ilmenite-type zinc metagermanate (R-3, #148), Ni at the Zn position (Ni_Zn), 1 out of 8 by PBEsol+U → total magnetic moment per cell 1.999 μB, largest on-site spin moment 1.800 μB
Sc4AsSb3 (Cmmm), Bi substituting for As, 1 in 4 by r2SCAN+SOC → average DOS within approximately ±0.4 eV of the Fermi level 0.174 states/eV per atom
Ir5 Nb3 Ta1 (Imm2, #44) by r2SCAN meta-GGA → density 16.54 g/cm^3, average nearest-neighbor distance 2.691 angstrom, average bond length from Ta to its 12 closest atoms 2.862 angstrom, average bond length from Nb to its 12 closest atoms 2.871 angstrom
Au3Sb2 (R-3m) by rev-vdW-DF2 → average DOS within approximately ±0.2 eV of the Fermi level 0.428 states/eV per atom
Pb6 Se5 Te1 (P-3m1, #164), Na at the Pb position (Na_Pb) (site 1 of 3), 1 out of 18 by GGA-PBEsol → computed widest band gap in the vicinity of the Fermi level 0.408 eV, computed ε(lowest unoccupied) − ε(highest occupied) 0.000 eV
Ba2 Bi1 Nb1 O6 (C2/m, #12), (010) surface plane, slab thickness = 12.0 Å by HISS (remark: doubtful: it includes the strain energy of another functional's geometry) → surface energy γ 0.5 J/m²
Br6 Pb1 Rb1 Tl1 (P312, #149), (11-20) surface plane, slab thickness = 3.8 Å by mBEEF (remark: doubtful: it includes the strain energy of another functional's geometry) → surface energy γ 0.1 J/m²
Cs1 Hg1 Li1 Te2 (I-4m2, #119), Na at the Li position (Na_Li), 1 out of 5 by r2SCAN meta-GGA → a-axis length 4.693 angstrom, cell length c 15.80 angstrom, average distance from the dopant site to its 4 nearest neighbors 3.012 angstrom, per-atom volume change ΔV/V0 1.297 %
Ge1 Mn1 Sc1 (P4/nmm, #129), Cr at the Mn position (Cr_Mn), 1 out of 8 by DFT-LDA → average DOS within approximately ±0.4 eV of the Fermi level 0.912 states/eV per atom, spin polarization ratio near the Fermi energy -3.61 %, total magnetic moment per cell 13.33 μB, largest on-site spin moment 2.011 μB
Ba1 Sn2 Te3 (P-3m1, #164), (10-10) surface plane, slab thickness = 15.9 Å by HSE06 hybrid DFT → computed lowest direct bandgap 1.003 eV
Al4 As1 Bi1 P1 Sb1 (Pm, #6) by GGA-PBEsol → volume per atom 26 Å³ per atom
Au1 Co1 La6 Rh2 (R3, #146) by HSE06 hybrid DFT → average DOS within approximately ±0.4 eV of the Fermi level 0.684 states/eV per atom
NbTeI3 (P2/c) by rev-vdW-DF2 → harmonic mean of the directional hole effective masses 1.134 m_e
Ag1 Bi2 Pt1 (P-3m1, #164) by BLYP → average DOS within approximately ±0.2 eV of the Fermi level 0.364 states/eV per atom, ⟨vF⟩ 7.390 10⁵ m/s
Au1 Ni2 Sn4 (R-3m, #166), As at the Au position (As_Au), 1 out of 4 by r2SCAN meta-GGA → average DOS within approximately ±0.4 eV of the Fermi level 0.365 states/eV per atom
In1 Ni3 Sn2 (P6/mmm, #191), neutral vacancy on the Sn sublattice (V_Sn), 36-site supercell, all Δμ = 0 relative to the elemental phases by BEEF-vdW → defect formation enthalpy ΔHf 1.9 eV
H6 Hf1 K2 (P-62m, #189), (10-10) surface plane, slab thickness = 21.7 Å by GGA-PBEsol → ionisation energy 4.0 eV
C2 Ca1 Rh1 Ru1 (I-4m2, #119), (100) surface plane, slab thickness = 7.4 Å by GGA-PBEsol → average DOS within approximately ±0.2 eV of the Fermi level 0.516 states/eV per atom
Ag5 Au3 O8 (P-1, #2) by MACE-MPA-0 (machine-learned potential) → incompressibility 49 GPa
Pd13 Rh2 (P-1, #2) by HSE06 hybrid DFT → average DOS within approximately ±0.4 eV of the Fermi level 0.627 states/eV per atom, spin polarization ratio near the Fermi energy -71.05 %
Ag1 Ca3 Pd2 (P4/mmm, #123) by PET-OMat-S (machine-learned potential) → E_form -0.6 eV/atom
HfAuAl (P-62m), (10-10) surface, 5.8 Å film by HSE06 hybrid DFT (remark: doubtful: it includes the strain energy of another functional's geometry) → surface energy γ 2.2 J/m²
Hg3Zn2Te5 (C2), (100) surface, 5.0 Å film by HISS → computed lowest direct bandgap 2.886 eV
Mo4 Nb3 W1 (P4/mmm, #123), vanadium at the W position, 1 out of 4 by HSE06 hybrid DFT → substitution energy E_sub 0.0 eV